DFT results

Task: estimate the r2SCAN meta-GGA result for zinc blende GaN ((110) biaxial strain, ε = +2.4%).
Answer: static dielectric constant 10.6
When unstrained GaN (zincblende, F-43m) is measured, the static permittivity is 9.4 (300 K).

Q: What does DFT (PBEsol) give for Cs$_2$HgGeCl$_6$ (No. 225)?
A: The static dielectric constant is 25.2.

Q: What does r2SCAN meta-GGA give for CaSiTeO6 (P-6c2) (+4.5% uniaxial strain along [0001])?
A: The static dielectric constant is 9.4.

Task: estimate the PBEsol+D3(BJ)-ATM result for K2RbP (Fm-3m, #225).
Answer: static dielectric constant 15.4